Calculated properties

formula & symmetry & system & method & result \\
\hline
Br1 Ga1 S1 & Pmn21 & - & HSE06 & calculated minimum direct energy gap 3.36 eV; calculated band gap in the presence of spin-orbit coupling 3.30 eV \\
Cu1 Ni2 Zn1 & Cm & - & r2SCAN & unscreened Drude ħω_p 5.30 eV; lowest of the three principal unscreened plasma energies 5.17 eV; lowest plasmon energy 11.21 eV; negative of the ratio of the real to the imaginary part of the permittivity at 633 nm 0.37; solar absorptance of an opaque sample 35 %; T_vis of a 10 nm film 26 % \\
Zr6PdPt & I4/mmm & - & r2SCAN & unscreened Drude ħω_p 3.61 eV; lowest of the three principal unscreened plasma energies 3.14 eV; lowest plasmon energy 15.79 eV; negative of the ratio of the real to the imaginary part of the permittivity at 633 nm 0.49; solar absorptance of an opaque sample 35 %; T_vis of a 10 nm film 22 % \\
Nb6 Pd1 Sn1 & Cmmm & 119Sn Mössbauer spectrum & r2SCAN & Sn IS vs. CaSnO3 or SnO2 1.45 mm/s; quadrupolar splitting for Sn -0.36 mm/s; zz component of the Sn electric-field-gradient tensor in its principal axis system 4.28 ×10²¹ V/m²; asymmetry parameter η of the Sn EFG tensor 0.19 \\
MgH4C4O6 & C2/c & - & r²SCAN shifted to the HSE06 gap & zero-frequency electronic refractive index 1.58; ε∞ 2.49; optical constant n at 589 nm 1.59; optical anisotropy Δn in the long-wavelength limit 0.116; double refraction for 589 nm light 0.123; Abbe number Vd 61 \\
Sc4BS3 & Cmmm & - & r2SCAN & density of states at the Fermi energy 0.23 per eV per atom \\
K4 Nb1 O12 Pa3 & Im-3m & - & r²SCAN shifted to the HSE06 gap & zero-frequency electronic refractive index 1.99; ε∞ 3.97; optical constant n at 589 nm 2.04; Abbe number Vd 29; optical absorption edge at 1 μm⁻¹ (direct transitions only) 5.12 eV; calculated blueshift of the absorption onset from the bandgap 0.34 eV \\
Li1 S8 Sc5 & F-43m & - & r2SCAN & electron occupation of the 3d subshell per scandium atom 1.6; electron occupation of the 3p subshell per sulfur atom 4.9; centre of gravity of the occupied S 3p states with respect to the top of the valence band -1.76 eV \\